Relaxed structures from a DFT study of these cases:
- S on N's site with added H near the interface of Al2O3 on GaN(0001)
- S on N's site near the interface of Al2O3 on GaN(0001)

They can include metastable forms and reference structures, such as a clean host or a free molecule. Learned potentials proposed many of the starting structures, and made any amorphous part.

A periodic cell (Al52Ga75H5N74O79S, charge +1, net moment 1 μB), relaxed in r2SCAN:
286
Lattice="11.4785 0 0 -0.4415 11.47 0 -0.3313 -0.3754 23.6772" pbc="T T T"
N 7.848 5.512 0.009
N 0.791 10.106 0.021
N 8.729 2.467 0.082
N 2.524 4.013 0.068
N 10.945 4.803 0.104
N 4.748 6.275 0.138
N 6.962 8.567 0.139
N 6.533 0.182 0.207
N 0.332 1.697 0.158
N 1.682 7.081 0.23
N 3.906 9.379 0.172
N 10.04 7.855 0.266
N 9.156 10.899 0.27
Ga 5.157 1.494 0.649
Ga 7.346 3.752 0.635
Ga 2.153 2.196 0.669
Ga 10.468 3.015 0.721
Ga 4.316 4.481 0.716
Ga 6.548 6.765 0.75
Ga 2.544 10.636 0.725
Ga 8.294 0.739 0.816
Ga 1.222 5.26 0.761
Ga 9.559 6.03 0.755
Ga 3.487 7.586 0.782
Ga 0.334 8.378 0.802
Ga 5.669 9.841 0.807
Ga 10.964 11.352 0.779
Ga 8.681 9.099 0.868
N 5.181 1.454 2.644
N 2.105 2.199 2.643
N 7.379 3.753 2.634
N 8.28 0.696 2.742
N 10.489 2.981 2.679
N 4.313 4.506 2.678
N 1.231 5.285 2.717
N 9.583 6.056 2.701
N 6.519 6.807 2.714
N 3.447 7.582 2.721
N 0.342 8.362 2.738
N 5.648 9.869 2.746
N 2.539 10.632 2.694
N 10.953 11.398 2.728
N 8.72 9.114 2.794
Ga 6.505 0.197 3.342
Ga 3.432 0.943 3.322
Ga 0.347 1.718 3.337
Ga 8.695 2.495 3.299
Ga 5.634 3.227 3.304
Ga 2.564 3.967 3.281
Ga 10.904 4.782 3.264
Ga 7.825 5.518 3.328
Ga 4.756 6.286 3.333
Ga 1.679 7.095 3.315
Ga 3.872 9.373 3.349
Ga 10.052 7.828 3.364
Ga 6.955 8.585 3.386
Ga 0.793 10.137 3.388
Ga 9.18 10.906 3.379
N 8.683 2.481 5.242
N 2.552 3.964 5.25
N 10.897 4.81 5.208
N 6.519 0.189 5.295
N 3.422 0.94 5.289
N 0.326 1.742 5.324
N 5.625 3.233 5.27
N 7.834 5.535 5.287
N 4.745 6.294 5.298
N 1.67 7.093 5.272
N 10.063 7.838 5.323
N 6.973 8.601 5.334
N 3.872 9.364 5.307
N 0.785 10.134 5.34
N 9.198 10.909 5.336
Ga 1.216 5.274 5.624
Ga 10.434 3.037 5.807
Ga 8.289 0.698 5.926
Ga 5.191 1.452 5.927
Ga 7.384 3.756 5.917
Ga 4.306 4.502 5.906
Ga 9.587 6.064 5.934
Ga 6.517 6.813 5.929
Ga 3.433 7.58 5.929
Ga 5.641 9.88 5.938
Ga -0.081 -0.049 6.001
Ga 2.105 2.198 5.968
Ga 0.342 8.346 5.965
Ga 8.748 9.122 5.964
Ga 2.554 10.632 5.964
N 10.15 3.257 7.7
N 8.319 0.676 7.887
N 5.233 1.436 7.882
N 2.22 2.101 7.939
N 7.358 3.781 7.873
N 4.33 4.501 7.864
S 1.189 5.213 7.923
N 9.505 6.141 7.896
N 6.498 6.846 7.878
N 3.45 7.597 7.891
N 0.344 8.337 7.933
N 8.77 9.139 7.919
N 5.659 9.889 7.889
N 2.566 10.591 7.923
N -0.027 -0.115 7.967
H 10.925 2.668 8.097
Ga 6.559 0.188 8.543
Ga 8.618 2.458 8.52
Ga 5.649 3.226 8.498
Ga 7.765 5.566 8.544
Ga 4.755 6.297 8.496
Ga 6.994 8.629 8.508
Ga 3.922 9.367 8.544
Ga 3.531 0.85 8.597
Ga 10.053 7.85 8.599
Ga 0.819 10.078 8.63
Ga 9.226 10.911 8.591
Ga 2.77 3.76 8.67
Ga 10.572 4.816 8.695
Ga 1.742 7.283 8.678
Ga 0.59 1.496 8.854
N 5.664 3.246 10.424
N 4.792 6.308 10.418
N 7.011 8.657 10.442
N 6.539 0.23 10.489
N 8.776 2.446 10.451
N 7.824 5.533 10.513
N 3.885 9.358 10.488
N 9.256 10.878 10.539
N 3.458 0.898 10.557
N 2.646 3.93 10.58
N 10.855 4.726 10.594
N 1.72 7.029 10.603
N 10.09 7.746 10.554
N 0.835 9.993 10.599
N 0.449 1.554 10.82
Ga 1.239 5.191 11.002
Ga 7.426 3.715 11.057
Ga 4.43 4.549 11.11
Ga 6.524 6.87 11.078
Ga 3.525 7.58 11.125
Ga 8.786 9.106 11.108
Ga 5.666 9.914 11.07
Ga 8.319 0.662 11.177
Ga 5.216 1.502 11.166
Ga 10.52 2.868 11.156
Ga 2.571 10.592 11.235
Ga 9.524 6.03 11.323
Ga 0.347 8.23 11.304
Ga 2.223 2.167 11.35
Ga -0.486 11.213 11.379
H 8.352 0.644 12.71
O 1.096 5.028 12.828
O 6.594 7.389 12.838
O 4.869 1.913 12.923
O 7.347 3.37 12.874
O 4.812 4.774 12.936
O 3.896 7.491 12.916
O 9.085 8.957 12.934
O 5.355 9.988 12.881
O 1.884 2.491 13.146
O 10.408 2.994 13.087
O -0.229 10.661 13.144
O 2.574 10.85 13.115
O 9.029 6.131 13.154
O 0.236 7.843 13.19
Al 8.144 7.676 13.685
Al 5.623 3.292 13.752
Al 0.502 3.605 13.821
Al 5.309 8.374 13.827
Al 8.742 2.895 13.896
Al 4.047 6.046 13.947
Al 4.195 10.89 13.939
Al 0.854 6.369 13.951
Al 10.575 9.182 14.117
Al 1.146 11.144 14.346
Al 2.804 2.434 14.668
O 8.653 1.323 14.758
O -0.285 5.223 14.82
O 2.439 6.177 14.771
Al 9.345 5.733 14.935
O 6.972 8.619 14.867
O 5.525 0.476 15.023
O 4.124 3.611 15.011
O 4.261 9.417 14.977
O 5.098 6.851 15.079
O 9.666 7.625 15.112
O 0.407 0.801 15.177
O 6.66 2.978 15.232
O 8.992 4.008 15.196
O 9.441 10.235 15.241
O 3.019 0.755 15.27
O 0.727 9.632 15.262
Al 10.137 0.491 15.384
O 1.314 3.183 15.433
Al 7.021 1.172 15.602
O 7.542 5.94 15.651
Al 7.956 9.641 15.969
Al 6.513 7.312 16.146
Al 7.471 4.22 16.299
Al 4.497 0.836 16.516
Al 2.426 6.483 16.522
Al -0.154 5.03 16.628
O 7.246 11.098 16.571
Al 0.591 1.959 16.668
Al 4.368 3.971 16.744
Al 4.073 9.154 16.668
O 10.311 1.403 16.872
O 0.755 6.455 16.909
O 2.588 8.209 16.856
Al 0.991 9.113 16.914
O 9.741 5.819 16.957
Al 9.634 7.605 17.036
O 7.977 8.26 17.092
O 6.138 1.449 17.215
O 3.803 2.377 17.27
O 5.937 4.54 17.377
O 3.246 5.215 17.425
O 5.333 8.057 17.356
O 10.782 8.896 17.444
O -0.077 3.53 17.536
O 3.976 10.749 17.463
O 8.502 3.823 17.782
Al 9.572 2.472 18.039
Al 7.143 0.386 18.093
O 1.506 1.401 18.13
O 1.566 9.866 18.486
Al 9.061 5.362 18.699
O 8.486 1.208 18.772
Al 3.277 2.326 18.959
O 9.701 7.22 19
Al 5.072 7.686 19.07
Al 10.269 9.31 19.121
Al 1.53 -0.016 19.217
Al 5.89 4.65 19.21
O 2.115 3.686 19.339
O 8.676 10.129 19.336
O 5.902 10.805 19.255
O -0.631 11.023 19.309
Al 0.298 3.468 19.407
Al 2.926 5.322 19.371
O 4.644 6.023 19.434
O 3.748 8.819 19.431
Al 4.089 10.661 19.36
O 10.561 2.191 19.526
O 10.699 4.96 19.475
O 1.676 6.648 19.458
O 3.394 0.613 19.595
Al 9.856 0.502 19.674
O 4.786 3.286 19.652
O 7.535 5.225 19.7
Al 1.946 8.449 19.654
Al -0.189 6.671 19.813
O 6.504 8.101 19.932
Al 7.111 9.696 19.858
O 0.117 8.508 20.076
O 1.578 -0.268 21.134
O 6.72 2.09 21.314
O 0.531 3.625 21.317
O 3.037 5.14 21.294
O 3.979 10.635 21.319
O 9.314 0.633 21.405
O 3.395 2.294 21.539
Al 5.229 2.943 21.53
O 5.802 4.774 21.502
O 2.038 8.66 21.471
O 8.953 3.866 21.566
Al 7.598 5.144 21.631
O 10.789 6.335 21.556
O 7.239 9.768 21.628
Al 3.165 0.467 21.664
O 8.022 6.932 21.713
O 4.831 7.654 21.733
O 10.023 9.279 21.718
Al 0.473 9.603 21.752
Al 8.337 2.139 21.866
Al 2.23 3.649 21.857
Al 10.598 4.534 21.89
Al 4.478 5.906 21.949
Al 6.632 8.079 21.877
Al 3.667 9.016 21.995
Al 9.627 7.543 22.118
Al 8.761 10.487 22.13
H -0.018 1.29 22.814
H 6.231 -0.225 22.862
H 1.345 6.736 22.886
N 3.091 0.519 23.636
N 5.254 2.872 23.621

A periodic cell (Al52Ga75H5N74O79S, charge +2), relaxed in r2SCAN:
286
Lattice="11.4785 0 0 -0.4415 11.47 0 -0.3313 -0.3754 23.6772" pbc="T T T"
N 7.849 5.49 0.025
N 0.792 10.086 0.03
N 8.732 2.45 0.096
N 2.525 3.998 0.068
N 10.945 4.779 0.108
N 4.751 6.259 0.146
N 6.959 8.549 0.146
N 6.538 0.167 0.224
N 0.334 1.677 0.167
N 1.681 7.057 0.243
N 3.906 9.364 0.175
N 10.036 7.831 0.284
N 9.153 10.886 0.281
Ga 5.159 1.477 0.653
Ga 2.156 2.181 0.665
Ga 10.47 2.994 0.73
Ga 7.351 3.73 0.652
Ga 4.318 4.463 0.716
Ga 2.545 10.621 0.722
Ga 8.297 0.727 0.836
Ga 1.219 5.232 0.766
Ga 9.562 5.999 0.765
Ga 6.551 6.745 0.752
Ga 3.491 7.571 0.777
Ga 0.334 8.357 0.801
Ga 5.669 9.825 0.809
Ga 10.963 11.333 0.78
Ga 8.676 9.083 0.868
N 2.11 2.177 2.646
N 5.186 1.433 2.655
N 10.498 2.947 2.691
N 7.397 3.717 2.663
N 4.321 4.485 2.686
N 1.225 5.248 2.731
N 9.592 6.007 2.719
N 6.526 6.782 2.722
N 3.454 7.563 2.72
N 0.342 8.331 2.748
N 2.541 10.613 2.699
N 10.953 11.37 2.734
N 8.289 0.681 2.771
N 8.717 9.088 2.798
N 5.651 9.851 2.754
Ga 6.51 0.179 3.348
Ga 3.436 0.925 3.319
Ga 0.354 1.691 3.334
Ga 8.723 2.472 3.346
Ga 5.645 3.204 3.308
Ga 2.573 3.942 3.278
Ga 10.905 4.729 3.302
Ga 7.827 5.487 3.335
Ga 4.762 6.265 3.33
Ga 1.69 7.057 3.287
Ga 10.039 7.788 3.339
Ga 3.875 9.354 3.344
Ga 6.953 8.561 3.386
Ga 0.797 10.113 3.369
Ga 9.18 10.876 3.381
N 1.692 7.044 5.248
N 6.526 0.173 5.307
N 3.427 0.921 5.296
N 0.354 1.685 5.317
N 8.742 2.453 5.316
N 5.644 3.212 5.281
N 2.569 3.942 5.253
N 10.906 4.725 5.271
N 7.832 5.501 5.299
N 4.749 6.281 5.303
N 10.043 7.774 5.306
N 6.968 8.575 5.34
N 3.872 9.352 5.311
N 0.786 10.082 5.341
N 9.198 10.864 5.347
Ga 1.226 5.235 5.625
Ga 0.341 8.264 5.823
Ga 8.295 0.664 5.945
Ga 5.196 1.436 5.926
Ga 7.407 3.72 5.931
Ga 4.324 4.488 5.9
Ga 9.588 5.997 5.934
Ga 6.522 6.786 5.933
Ga 3.44 7.569 5.92
Ga 5.644 9.864 5.936
Ga 2.551 10.616 5.946
Ga -0.078 -0.093 5.97
Ga 2.114 2.185 5.954
Ga 10.502 2.946 5.953
Ga 8.744 9.075 5.955
N 0.229 8.284 7.848
H -0.15 9.233 7.765
N 8.311 0.635 7.907
N 5.205 1.448 7.885
N 2.116 2.166 7.938
N 10.488 2.915 7.934
N 7.431 3.718 7.891
N 4.355 4.502 7.86
S 1.188 5.316 7.93
N 9.518 5.988 7.904
N 6.505 6.82 7.887
N 3.438 7.633 7.889
N 8.779 9.071 7.922
N 5.662 9.89 7.891
N 2.583 10.639 7.92
N -0.049 -0.099 7.962
Ga 8.712 2.401 8.548
Ga 5.678 3.221 8.502
Ga 4.747 6.307 8.499
Ga 6.979 8.613 8.514
Ga 6.535 0.195 8.555
Ga 3.489 0.939 8.593
Ga 2.758 3.821 8.643
Ga 7.757 5.514 8.562
Ga 9.958 7.703 8.631
Ga 3.933 9.396 8.553
Ga 9.199 10.861 8.599
Ga 0.345 1.704 8.653
Ga 10.618 4.66 8.699
Ga 1.745 7.376 8.701
Ga 0.933 10.4 8.795
N 5.636 3.258 10.424
N 4.769 6.327 10.419
N 6.994 8.666 10.445
N 6.497 0.249 10.5
N 3.407 0.926 10.546
N 8.743 2.443 10.484
N 7.802 5.533 10.525
N 3.866 9.384 10.489
N 9.23 10.881 10.538
N 0.354 1.641 10.645
N 2.618 3.972 10.553
N 10.841 4.734 10.608
N 1.692 7.083 10.602
N 10.067 7.741 10.56
N 0.822 10.043 10.642
Ga 1.216 5.226 11.006
Ga 7.396 3.713 11.067
Ga 4.405 4.564 11.11
Ga 6.508 6.875 11.091
Ga 3.515 7.605 11.136
Ga 8.765 9.112 11.122
Ga 5.653 9.928 11.084
Ga 8.28 0.664 11.197
Ga 5.168 1.525 11.179
Ga 10.464 2.904 11.204
Ga 2.135 2.204 11.261
Ga 9.505 6.02 11.338
Ga 0.311 8.254 11.323
Ga 2.586 10.621 11.275
Ga -0.088 -0.178 11.364
H 8.322 0.588 12.727
O 1.089 5.051 12.829
O 6.595 7.407 12.843
O 4.802 1.946 12.933
O 7.321 3.364 12.878
O 4.802 4.793 12.93
O 3.893 7.517 12.917
O 9.086 8.964 12.936
O 5.337 10.007 12.888
O 1.83 2.468 13.074
O 10.388 2.999 13.109
O -0.243 10.715 13.121
O 2.567 10.839 13.125
O 9.024 6.133 13.162
O 0.224 7.861 13.189
Al 8.146 7.684 13.701
Al 5.605 3.305 13.764
Al 0.496 3.618 13.822
Al 5.311 8.395 13.84
Al 8.709 2.908 13.923
Al 4.046 6.068 13.943
Al 0.845 6.386 13.967
Al 4.179 10.904 13.968
Al 10.565 9.209 14.126
Al 1.136 11.152 14.357
Al 2.823 2.415 14.573
O 8.646 1.326 14.757
O -0.283 5.225 14.83
O 2.442 6.19 14.762
O 6.97 8.635 14.87
O 5.529 0.499 15.022
O 4.121 3.605 14.998
Al 9.34 5.742 14.952
O 4.268 9.433 14.992
O 5.096 6.868 15.077
O 9.647 7.637 15.112
O 3.035 0.748 15.232
O 0.412 0.794 15.202
O 6.665 2.986 15.228
O 8.978 4.025 15.206
O 0.702 9.623 15.246
O 9.435 10.258 15.238
Al 10.138 0.516 15.395
O 1.351 3.163 15.379
Al 7.024 1.18 15.613
O 7.534 5.956 15.662
Al 7.954 9.656 15.972
Al 6.507 7.328 16.155
Al 7.454 4.234 16.305
Al 4.498 0.854 16.519
Al 2.434 6.511 16.51
Al -0.14 5.089 16.644
O 7.243 11.109 16.578
Al 0.613 1.997 16.663
Al 4.336 3.975 16.735
Al 4.079 9.174 16.684
O 0.741 6.558 16.842
O 2.601 8.23 16.846
O 10.311 1.48 16.852
Al 0.971 9.073 16.901
O 9.74 5.834 16.96
Al 9.615 7.618 17.048
O 7.965 8.277 17.098
O 6.141 1.462 17.221
O 3.796 2.379 17.274
O 5.913 4.539 17.369
O 3.213 5.221 17.416
O 5.329 8.064 17.364
O 10.756 8.915 17.443
O 0.015 3.587 17.524
O 3.978 10.769 17.471
O 8.494 3.838 17.784
Al 7.128 0.385 18.101
O 1.506 1.409 18.133
Al 9.529 2.469 18.051
O 1.549 9.854 18.474
Al 9.054 5.37 18.71
O 8.479 1.198 18.779
Al 3.28 2.323 18.966
O 9.689 7.221 19.006
Al 5.067 7.682 19.078
Al 10.269 9.326 19.123
Al 1.53 -0.019 19.208
Al 5.881 4.642 19.204
O 5.899 10.799 19.263
O -0.633 11.036 19.308
Al 0.304 3.475 19.393
O 2.129 3.684 19.365
Al 2.914 5.328 19.376
O 4.635 6.016 19.429
O 1.656 6.648 19.439
O 3.741 8.819 19.432
O 8.677 10.133 19.359
Al 4.088 10.66 19.371
O 10.552 2.209 19.506
O 10.694 4.964 19.471
O 3.387 0.607 19.602
Al 9.858 0.51 19.685
O 4.796 3.27 19.658
O 7.523 5.218 19.705
Al 1.936 8.451 19.651
Al -0.204 6.675 19.827
O 6.501 8.096 19.938
Al 7.109 9.692 19.868
O 0.105 8.511 20.082
O 1.575 -0.282 21.137
O 6.721 2.072 21.329
O 0.526 3.616 21.314
O 3.026 5.148 21.301
O 3.976 10.626 21.325
O 9.323 0.632 21.416
O 3.4 2.286 21.549
Al 5.231 2.93 21.533
O 5.796 4.761 21.516
O 2.033 8.645 21.472
O 8.948 3.855 21.573
Al 7.592 5.129 21.636
O 10.784 6.325 21.566
O 7.235 9.76 21.639
Al 3.161 0.458 21.665
O 8.015 6.917 21.726
O 4.828 7.643 21.736
O 10.02 9.266 21.739
Al 2.229 3.643 21.847
Al 0.47 9.591 21.756
Al 8.336 2.129 21.881
Al 10.595 4.519 21.893
Al 6.628 8.068 21.88
Al 4.474 5.896 21.957
Al 3.662 9.004 21.994
Al 9.62 7.53 22.132
Al 8.758 10.479 22.136
H -0.02 1.272 22.823
H 6.244 -0.238 22.879
H 1.343 6.708 22.899
N 3.093 0.504 23.641
N 5.26 2.855 23.637

A periodic cell (Al52Ga75H5N74O79S, charge +2), relaxed in r2SCAN:
286
Lattice="11.4785 0 0 -0.4415 11.47 0 -0.3313 -0.3754 23.6772" pbc="T T T"
N 7.859 5.499 0.032
N 0.8 10.096 0.024
N 8.737 2.457 0.093
N 2.533 4.006 0.07
N 10.954 4.79 0.114
N 6.966 8.555 0.147
N 6.544 0.172 0.223
N 0.341 1.685 0.161
N 4.757 6.266 0.15
N 1.692 7.067 0.236
N 3.912 9.37 0.177
N 10.045 7.84 0.282
N 9.159 10.892 0.279
Ga 5.165 1.484 0.652
Ga 2.162 2.189 0.665
Ga 10.476 2.999 0.722
Ga 7.358 3.737 0.65
Ga 4.326 4.47 0.718
Ga 2.552 10.628 0.723
Ga 8.302 0.734 0.833
Ga 1.232 5.246 0.765
Ga 9.572 6.012 0.77
Ga 6.558 6.753 0.754
Ga 3.496 7.577 0.785
Ga 0.346 8.367 0.794
Ga 5.675 9.83 0.811
Ga 10.97 11.34 0.777
Ga 8.684 9.091 0.868
N 2.117 2.189 2.643
N 5.194 1.442 2.655
N 10.503 2.954 2.681
N 7.406 3.728 2.665
N 4.332 4.492 2.689
N 1.242 5.268 2.731
N 9.61 6.028 2.733
N 6.535 6.789 2.728
N 3.46 7.569 2.729
N 0.361 8.35 2.734
N 2.551 10.622 2.696
N 10.959 11.38 2.729
N 8.293 0.691 2.768
N 8.726 9.097 2.798
N 5.66 9.855 2.756
Ga 6.515 0.184 3.347
Ga 3.442 0.933 3.317
Ga 0.361 1.698 3.331
Ga 8.731 2.479 3.342
Ga 5.653 3.21 3.309
Ga 2.582 3.953 3.278
Ga 10.929 4.732 3.276
Ga 7.838 5.497 3.326
Ga 4.769 6.272 3.334
Ga 1.691 7.082 3.311
Ga 10.072 7.823 3.339
Ga 3.882 9.363 3.348
Ga 6.964 8.568 3.39
Ga 0.805 10.126 3.377
Ga 9.186 10.888 3.377
N 10.938 4.718 5.245
N 6.525 0.173 5.306
N 3.432 0.935 5.289
N 0.353 1.701 5.309
N 8.744 2.462 5.315
N 5.656 3.218 5.288
N 2.578 3.954 5.253
N 7.868 5.512 5.307
N 4.764 6.282 5.311
N 1.682 7.078 5.274
N 10.09 7.824 5.307
N 6.981 8.573 5.35
N 3.88 9.356 5.311
N 0.795 10.12 5.332
N 9.195 10.878 5.338
Ga 1.247 5.258 5.626
Ga 9.662 6.024 5.802
Ga 8.291 0.669 5.94
Ga 5.194 1.435 5.926
Ga 10.505 2.953 5.949
Ga 7.418 3.729 5.923
Ga 4.329 4.488 5.903
Ga 6.536 6.784 5.927
Ga 3.445 7.574 5.923
Ga 5.648 9.862 5.942
Ga -0.082 -0.077 5.976
Ga 2.113 2.191 5.95
Ga 0.364 8.342 5.956
Ga 8.759 9.092 5.956
Ga 2.559 10.629 5.953
H 8.667 6.509 7.728
N 9.618 6.137 7.827
N -0.084 -0.06 7.943
N 8.282 0.632 7.901
N 5.173 1.415 7.884
N 2.104 2.158 7.93
N 10.457 2.936 7.932
N 7.41 3.687 7.898
N 4.347 4.491 7.868
S 1.146 5.275 7.931
N 6.545 6.788 7.904
N 3.456 7.605 7.89
N 0.372 8.398 7.929
N 8.78 9.076 7.923
N 5.659 9.863 7.897
N 2.55 10.615 7.912
Ga 5.631 3.165 8.507
Ga 4.732 6.301 8.503
Ga 6.992 8.614 8.538
Ga 3.905 9.389 8.544
Ga 6.515 0.175 8.557
Ga 3.433 0.889 8.588
Ga 0.34 1.687 8.648
Ga 8.706 2.373 8.559
Ga 2.74 3.802 8.643
Ga 10.143 7.894 8.636
Ga 0.797 10.164 8.619
Ga 9.196 10.876 8.58
Ga 10.568 4.664 8.709
Ga 7.529 5.374 8.725
Ga 1.747 7.33 8.692
N 5.631 3.247 10.43
N 4.775 6.316 10.423
N 6.487 0.241 10.501
N 3.396 0.923 10.541
N 8.735 2.432 10.492
N 6.989 8.658 10.463
N 3.857 9.375 10.483
N 9.219 10.879 10.525
N 0.343 1.646 10.639
N 2.611 3.964 10.554
N 10.816 4.743 10.603
N 7.785 5.511 10.588
N 1.7 7.061 10.61
N 10.078 7.753 10.561
N 0.801 10.03 10.58
Ga 1.212 5.223 11.005
Ga 7.384 3.666 11.109
Ga 4.394 4.553 11.118
Ga 6.486 6.887 11.129
Ga 3.507 7.6 11.135
Ga 8.767 9.114 11.125
Ga 5.632 9.924 11.089
Ga 8.274 0.641 11.2
Ga 5.146 1.505 11.181
Ga 10.458 2.897 11.206
Ga 2.541 10.611 11.226
Ga 2.124 2.192 11.257
Ga 9.517 6.043 11.346
Ga 0.334 8.268 11.322
Ga -0.516 11.272 11.32
H 8.31 0.576 12.73
O 1.07 5.039 12.825
O 4.791 1.941 12.937
O 7.314 3.343 12.906
O 4.806 4.788 12.934
O 6.588 7.404 12.871
O 3.9 7.512 12.914
O 9.077 8.961 12.938
O 5.324 10.012 12.893
O 1.825 2.463 13.072
O 10.382 2.997 13.11
O -0.251 10.707 13.101
O 2.549 10.835 13.094
O 9.02 6.134 13.16
O 0.221 7.854 13.188
Al 8.144 7.687 13.718
Al 5.596 3.294 13.781
Al 0.494 3.608 13.824
Al 8.716 2.898 13.935
Al 4.048 6.069 13.945
Al 5.298 8.407 13.851
Al 0.84 6.378 13.963
Al 4.151 10.919 13.964
Al 10.565 9.209 14.114
Al 1.129 11.142 14.327
Al 2.824 2.405 14.566
O 8.649 1.319 14.762
O -0.287 5.22 14.831
O 2.437 6.183 14.757
O 6.961 8.641 14.881
O 5.535 0.493 15.021
O 4.117 3.599 14.998
Al 9.338 5.739 14.954
O 4.246 9.441 14.991
O 5.084 6.872 15.088
O 9.639 7.632 15.111
O 3.049 0.733 15.21
O 0.415 0.789 15.19
O 6.66 2.981 15.244
O 8.976 4.023 15.21
O 0.7 9.623 15.236
O 9.434 10.251 15.237
Al 10.142 0.506 15.394
O 1.353 3.155 15.38
Al 7.026 1.174 15.619
O 7.529 5.955 15.659
Al 7.954 9.655 15.98
Al 6.503 7.328 16.159
Al 7.454 4.233 16.311
Al 4.504 0.849 16.518
Al 2.432 6.506 16.507
Al -0.146 5.081 16.646
O 7.251 11.11 16.587
Al 0.615 1.987 16.659
Al 4.339 3.972 16.736
Al 4.072 9.174 16.683
O 2.594 8.226 16.845
O 10.318 1.464 16.853
O 0.743 6.539 16.852
Al 0.972 9.086 16.895
O 9.737 5.833 16.959
Al 9.617 7.617 17.049
O 7.966 8.274 17.102
O 6.141 1.456 17.226
O 3.799 2.375 17.27
O 5.915 4.541 17.371
O 3.218 5.22 17.415
O 5.328 8.07 17.366
O 10.76 8.914 17.44
O 0.001 3.575 17.522
O 3.978 10.768 17.473
O 8.498 3.836 17.787
Al 9.546 2.472 18.047
Al 7.136 0.389 18.109
O 1.513 1.406 18.127
O 1.552 9.858 18.47
Al 9.057 5.37 18.71
O 8.487 1.206 18.78
Al 3.283 2.324 18.963
O 9.694 7.222 19.004
Al 5.069 7.687 19.079
Al 10.273 9.327 19.121
Al 1.534 -0.017 19.207
Al 5.884 4.647 19.204
O 5.904 10.802 19.267
O -0.629 11.037 19.307
Al 0.308 3.478 19.395
O 2.131 3.685 19.359
Al 2.919 5.33 19.375
O 4.639 6.02 19.428
O 1.663 6.651 19.442
O 3.743 8.823 19.432
O 8.681 10.135 19.356
Al 4.093 10.663 19.372
O 10.562 2.208 19.509
O 10.701 4.966 19.465
O 3.392 0.611 19.603
Al 1.94 8.453 19.648
Al 9.863 0.512 19.684
O 4.798 3.276 19.657
O 7.527 5.221 19.706
Al -0.198 6.677 19.823
O 6.504 8.098 19.939
Al 7.114 9.693 19.867
O 0.11 8.513 20.079
O 1.58 -0.275 21.135
O 6.726 2.08 21.326
O 0.532 3.624 21.316
O 3.033 5.15 21.301
O 3.981 10.63 21.326
O 9.326 0.636 21.415
Al 5.235 2.936 21.532
O 5.801 4.767 21.519
O 2.037 8.651 21.47
O 3.406 2.292 21.55
O 8.956 3.862 21.575
Al 7.598 5.135 21.636
O 10.788 6.329 21.563
O 7.241 9.762 21.639
Al 3.166 0.463 21.664
O 8.021 6.921 21.726
O 4.832 7.647 21.737
O 10.025 9.271 21.737
Al 2.235 3.648 21.85
Al 0.475 9.598 21.753
Al 8.341 2.134 21.877
Al 10.602 4.527 21.898
Al 6.633 8.072 21.88
Al 4.479 5.901 21.96
Al 3.666 9.008 21.995
Al 9.626 7.535 22.13
Al 8.764 10.484 22.135
H -0.01 1.278 22.817
H 6.248 -0.234 22.879
H 1.361 6.717 22.892
N 3.1 0.511 23.641
N 5.268 2.862 23.638
